First-principles data

At the PBEsol ΔSCF on r2SCAN+rVV10 geometries level, a Ge atom (in GeH3; bonded to 3 H, and to N of the surface) of reacted GeH4 (split into GeH3 (on N) and H (on Ga)) on clean (10-10) surface of GaN (coverage 1.01 per nm²) (remark: not checked against measurements; a 3p hole stands in for the 3d one; other products may be lower) shows a XPS chemical shift of Ge 3d5/2 vs. Ge bonded to 4 H in GeH$_4$(g) of -0.87 eV.